Calculated properties

Within ωB97X-D3(BJ), gaseous GeF4(NHMe2)⁺ (doublet, in loosely held pieces, cation of: (dimethylamine)tetrafluorogermanium) is found to have a Ge-F distance (min.) of 1.685 Å and a d(Ge–N) of 4.578 Å.